According to r²SCAN, the (101̄1) face of hexagonal KLiO in No. 194 has an IE (semilocal DFT) of 2.04 eV and an electron affinity (semilocal DFT) of -1.23 eV.
According to r2SCAN+rVV10, hexagonal CsY₃Zr₅N₉ in No. 186 has a calculated density of 6.52 g/cm3, an E_compound − E_competing phases of 32 meV per atom, an E_coh of 6.70 eV/atom and a DOS at E_F of 0.18 per eV per atom.
At the r²SCAN level, C15 Laves phase BaPd₂ shows a shear modulus of elasticity of 26 GPa and a Young modulus of 71 GPa.
According to GGA-PBEsol, monoclinic Hf₂ZrTa₄N₈ in No. 10 has a magnetic moment of 0.00 μ_B/atom.
According to r2SCAN+rVV10, GdAg8Cd2AuGe4Te8Se8 in C2 has a calculated density of 6.23 g/cm3, an E_compound − E_competing phases of 87 meV per atom and an E_coh of 3.20 eV/atom.
According to r2SCAN+rVV10, tetragonal Ta₁₁W₅Bi in No. 129 has a magnetic moment of 0.00 μ_B/atom.
At the RPBE level, the (114) face of tetragonal RhCu₁₂Ga₃ in No. 123 shows an E_ad of H using RPBE of -0.40 eV, an E_ads of CH₃ (RPBE) of 1.07 eV and a ΔE_H* − ΔE_CH₃* from RPBE of -1.46 eV.
At the HSEsol level, tetragonal K₄₀Cu₈PtO₁₆Se₇ in No. 139 shows a magnetic moment of 0.00 μ_B/atom.
According to r²SCAN, tetragonal KNa₂VO₄ in No. 121 has a ΔE_f of -2.36 eV/atom.
According to HSE06, trigonal Li₂CuN in No. 164 has a calculated direct band gap of 0.97 eV.
At the r²SCAN level, the (210) face of orthorhombic TaMnSi in No. 62 shows a surface formation energy of 2.30 J/m².
According to r2SCAN+rVV10, the (210) surface of CaPbS2 in Fd-3m has a surface formation energy of 0.63 J/m².
According to harmonic phonons (r2SCAN+U, with PBEsol+U's Born charges), trigonal Na₂V(PO₄)₂ in No. 147 has a lowest q = 0 optical phonon wavenumber at the r2SCAN+U level (negative for an unstable mode) of 85 cm-1, a highest Γ-point phonon frequency without LO-TO splitting (r2SCAN+U) of 1204 cm-1, a r2SCAN+U frequency of the lowest cell-doubling zone-boundary phonon (imaginary modes listed as negative) of -27 cm-1, a frequency of the most unstable phonon mode from r²SCAN+U (negative, or 0 if all modes are stable) of -27 cm-1 and a highest r2SCAN+U phonon frequency of 1209 cm-1.
At the r2SCAN0 level, orthorhombic Ca₁₅NiO₁₆ in No. 71 (remark: the magnetic order is undecided) shows a largest atomic magnetic moment of 1.79 Bohr magnetons and a magnetisation μ_0M of 0.00 T.
According to r²SCAN, the (100) face of cubic CaPdGe₃ in No. 223 has a surface formation energy of 0.66 J/m².
According to a search for surface states (r2SCAN), orthorhombic BeGeN₂ in No. 26 has a calculated total in-gap energy width of surface states of 0.04 eV, a calculated energy by which filled surface states extend into the bandgap of 0.00 eV and a calculated extent of unoccupied surface states into the band gap of 0.04 eV.
According to r²SCAN, hexagonal pentatitanium trisilicide in No. 193 has a calculated density of 4.38 g/cm3, an E_compound − E_competing phases of -37 meV per atom, an E_coh of 5.48 eV/atom and a DOS at E_F of 0.49 per eV per atom. In the lab, Ti5Si3 (P63/mcm) shows a density of 4.3 g/cm³.
According to r²SCAN, triclinic Ca₁₂Ga₈Al₃Si₁₂AsN₃₆ in No. 1 has a calculated density of 3.91 g/cm3, an E_compound − E_competing phases of 45 meV per atom and an E_coh of 5.23 eV/atom.
According to GW (G₀W₀@r2SCAN), hexagonal aluminum monosulfide in No. 194 has a calculated energy band gap of 2.78 eV.
At the r2SCAN+rVV10 level, CsZr4N5 in R-3m shows a volume of 14.1 Å³/atom.
At the r²SCAN level, trigonal ScFeOs₂Al₂ in No. 164 shows a largest atomic magnetic moment of 2.51 Bohr magnetons, a magnetisation μ_0M of 0.00 T, a modulus of the electron spin polarization P(E_F) of 0.00 % and a ferromagnetic stabilization energy relative to the lowest competing magnetic order of -30 meV per magnetic atom.
At the r2SCAN+rVV10 level, hexagonal yttrium oxysulfide in No. 164 shows a magnetic moment of 0.00 μ_B/atom.
According to r²SCAN, rhombohedral barium cyanamide in No. 166 has a magnetic moment of 0.00 μ_B/atom.
At the r²SCAN level, Na2Y14IrO14I19 in P-1 shows a ΔE_f of -2.60 eV/atom.
According to r²SCAN, Be2InNb6O11 in P-3m1 has a shear modulus of elasticity of 32 GPa and a Young modulus of 83 GPa.
According to r²SCAN, the (221) face of tetragonal Ta₃O₂ in No. 123 has a surface formation energy of 1.98 J/m².
According to r2SCAN+rVV10, K2SiTeO6 in R3 has a Wulff shape elongation of 1 and a formation energy at a particle size of 5 nm of -1.930 eV/atom.
At the HSE06 level, orthorhombic silicon carbide in No. 36 shows a calculated energy band gap of 3.24 eV. In the lab, SiC (6H, P63mc) shows a band gap of 2.86 eV (298 K, indirect).
At the r²SCAN level, tetragonal Zr₇RhIn₂ in No. 123 shows a calculated density of 7.55 g/cm3, an E_compound − E_competing phases of 30 meV per atom, an E_coh of 5.38 eV/atom and a DOS at E_F of 0.69 per eV per atom.
According to r²SCAN, the (100) face of orthorhombic lanthanum dysprosium oxide in No. 62 has a surface formation energy of 1.10 J/m².
At the r2SCAN+rVV10 level, Nd2Se2S in Pnma shows a volume of 25.5 Å³/atom.
At the r²SCAN level, monoclinic LiCa₃GaAs₂S₂ in No. 10 shows a volume of 22.0 Å³/atom.